Simulation summary

r2SCAN predicts that orthorhombic Li12Mg5Zn4S15 [Imm2] has a calculated band gap of 3.33 eV.
r2SCAN predicts that hexagonal BaCo2Al9 [P6/mmm] has a mass density of 3.89 g/cm³, an energy relative to the most stable decomposition products of -61 meV atom⁻¹, a cohesive energy of 4.07 eV per atom and an electronic density of states at the Fermi level N(EF) of 0.13 per eV per atom.
r2SCAN predicts that AgAuAl2O4 [R-3m] has a volume per atom of 11.1 Å³ per atom.
HSE06, as a correction to r2SCAN+rVV10 predicts that the (10-10) facet of hexagonal BaPb3O4 [P-62c] (against: GaAs) (remark: the crystal distorts in a learned potential) has an ionisation potential at the HSE06 level of 4.89 eV and an E_vac − EC (HSE06) of 2.02 eV.